Simulation summary

r²SCAN+rVV10 predicts that a surface Ru atom (bonded to 6 Al and 4 Ru, and to 2 C and Co of the adsorbate; 0.3 Å above the adsorbate-free surface's top heavy atom; one of 2 alike) beside intact adsorbed CoCp2 on bare, unpassivated (110) RuAl (at a coverage of 1.00/nm²) (remark: partly dissociated, with a bond stretched by over 18%; at best metastable, as a reacted form is lower) has a surface–adsorbate Ru–Co bond length of 2.87 angstrom.